Task: estimate the r2SCAN result for IrCo2 intermetallic (space group P-3m1, no. 164) (remark: not the ground state; doubtful: it includes the strain energy of another functional's geometry).
Answer: heat of formation 0.06 eV per atom